Simulation summary

We ran RPBE ΔSCF on r2SCAN+rVV10 geometries on a Hf atom (in C6H18HfN3; bonded to 3 N, and to 3 N of the surface) of the adsorbed product of the step N-H* + Hf(NMe2)4 → N-Hf(NMe2)3* + HNMe2 on TiN(111) with a full NH adlayer extending the nitrogen sublattice (adsorption density 1.08 nm⁻²) (remark: not checked against measurements; an idealized termination; the product may have lower forms; less sure for a transition metal in a compound) and found that its core-level Hf 4f7/2 binding-energy shift (relative to Hf bonded to 4 N in gaseous Hf(NMe2)4, after adding the adsorbate-free surface's work function) is -2.20 eV.
When an antiparallel bilayer of boron phosphide on MoS2 midway between AbA Ba and AbA Cb stacking (stacking listed bottom to top, anions in uppercase, layers strained to a common in-plane lattice constant) is calculated with optB86b-vdW (remark: not checked against measurements), the ΔV (top vacuum − bottom vacuum) is 212.6 mV.
When the complex formed by H at an interstitial site and H at an interstitial site (H(i)–H(i)) in GaN (gallium(III) nitride) (charge 0, atom: Ga with 4 N at 1.93 to 1.99 Å, 1.9 Å from the defect) is calculated with r²SCAN, the ground-state Bader charge of Ga is 1.63 e and the change in Ga Bader charge relative to the perfect crystal is 0.02 e.
We ran r²SCAN on an In atom (bonded to 4 O; to 5 O without the defect; 3.34 Å from the defect) at interstitial H (charge -1; as a hydroxyl; nearest metals Zn at 2.5 Å, In at 2.7 Å, Zn at 2.7 Å, Ga at 3.0 Å and Zn at 3.2 Å) in amorphous InGaZnO4 of low density (5.24 g/cm³) (remark: such values missed their lab check, which had only other elements; a learned potential made the glass; metals trap two of the electrons, and in HSE06 such forms are almost never as stable as charge +1; includes a lasting rearrangement of the glass) and found that its ¹¹⁵In quadrupolar coupling constant C_Q is 262 MHz and its quadrupolar asymmetry parameter ηQ is 0.65.
We ran binary-encounter-Bethe (BEB) theory on Hartree-Fock orbitals with an ωB97M-V threshold on gaseous HfBr3 (name: hafnium tribromide) (remark: not checked against measurements; Hartree-Fock's electronic state may differ from DFT's) and found that its k_ion (Maxwellian electrons, kBT = 2 eV) is 5.6e-16 m³/s, its k_ion (Maxwellian electrons, kBT = 3 eV) is 4.3e-15 m³/s, its k_ion (Maxwellian electrons, kBT = 5 eV) is 2.6e-14 m³/s and its k_ion (Maxwellian electrons, kBT = 10 eV) is 1.3e-13 m³/s.
When the reaction [C2H5S]* + Hf(NMe2)4 → NMe2* + [C2H5S]Hf(NMe2)3 (Hf(NMe2)4 = tetrakis(dimethylamido)hafnium) at a full inhibitor layer of diethyl sulfide (bound by Et2S → C2H5S* + C2H5*; 2.7 per nm²) on bare W(110) surface (1.48 nm² surface unit cell, gas-phase pressure of 10 Pa) is calculated with transition-state theory on r2SCAN+rVV10 (remark: not checked against measurements; from a constrained structure, not a true saddle; the constraint may raise the top; with estimated vibrations), the log10 of the net rate per site in s⁻¹ at 150 °C, ignoring competing reactions is -23.8, the log10 of the net rate per site in s⁻¹ at 250 °C, ignoring competing reactions is -20.5 and the log10 of the net rate per site in s⁻¹ at 350 °C, ignoring competing reactions is -18.3.
We ran PBEsol on HSE06 geometries on the mean line of the regular In atoms inside the In0.5Ga0.5As in a stack of epitaxial In0.5Al0.5As constrained to the in-plane lattice of its In0.5Ga0.5As(001) substrate (remark: one small model of the interface; the alloy is an ordered stand-in) and found that its σ(ΔEB) over atoms for In 3d (initial state) is 0.00 eV.
When the dissociation of OAc into CH3CO and O in the gas phase (parent molecule: the neutral radical of the acetato ligand) is calculated with ωB97M-V//ωB97X-D3(BJ) (remark: not checked against measurements), the BDE at 0 K is 4.37 eV.
We ran ωB97M-V//ωB97X-D3(BJ) on the gas-phase ion-pair formation e⁻ + HiPr-amd → iPr-amd⁺ (rearranged) + H⁻ + e⁻ (parent molecule: N,N'-diisopropylacetamidine) (remark: not checked against measurements) and found that its thermochemical threshold at 0 K is 8.82 eV.
When one Pt atom in Mo(110) (substitutional site, top surface layer) is calculated with RPBE on rescaled rev-vdW-DF2 geometries (remark: the same calculation in rev-vdW-DF2 missed its lab check on pure metals), the substitution energy of Pt for Mo relative to bulk Pt and bulk Mo is -0.97 eV and the energy of segregation from the corresponding site 4.4 Å deep to this site (negative if favorable) is -1.31 eV.
When the gas-phase dissociative electron attachment e⁻ + RuH2(CO)2 → RuH(CO)2⁻ + H is calculated with r2SCAN-D4//ωB97X-D3(BJ) (remark: not checked against measurements), the thermochemical threshold at 0 K is 1.11 eV.
We ran ωB97X-D3(BJ) on the protonolysis reaction NbI5(g) + HCl(g) → NbClI4(g) + HI(g) and found that its entropy change of the reaction at 298 K and 1 bar is 9.2 J/(mol K) and its ΔZPE of reaction is -1.9 kJ mol⁻¹.